bixbyite In2O3 (Ia-3), As on O's site, charge +2, spin 1/2, about C1 symmetry, nucleus: In with 4 O at 2.06 to 2.17 Å and 1 As at 2.43 Å, 2.43 Å from the atom with the most spin by HSE06 (remark: this charge is never the stable one; the isotropic part lacks core polarization) → isotropic ¹¹⁵In hyperfine coupling a -110 MHz, axial ¹¹⁵In hyperfine coupling b (A∥ = a + 2b) 3.85 MHz
α-cristobalite SiO2(101) with a single-silanol density of 4.9 nm⁻², band of the Mo-O stretch of O bonded to Mo (the higher in wavenumber of 2 such; one mode per cell) at the reacting site after the step O-SiMe3* + MoO2Cl2 → O-MoO2Cl* + SiMe3Cl (earlier: SiMe3(NMe2) binds at O-H and loses NMe2 as HNMe2), lateral cell size 1.6 nm² by rev-vdW-DF2 (remark: not checked against measurements; the product may have lower forms) → infrared intensity (per cell, field normal to the surface) 130 km/mol
a-GaZnO (Ga:Zn = 1:5), O atom (bonded to 1 Ga and 3 Zn at 1.88 to 2.12 Å), defect-free quenched configuration #3 by HSE06 on r2SCAN geometries (remark: such values missed their lab check; a learned potential made the glass; the sign means little, as η is near 1) → quadrupole coupling C_Q of ¹⁷O 2.69 MHz
CH3OH* dissociation to CH3O* + H* on C6H6/Mo(110) with 1.7 C6H6 species/nm², simulation cell of 1.75 nm² in the surface plane by r2SCAN+rVV10//rev-vdW-DF2 (remark: the same calculation in rev-vdW-DF2 missed its lab check on clean surfaces' barriers) → activation barrier from the adsorbed reactant 0.30 eV, reverse activation barrier from the separately adsorbed products 1.97 eV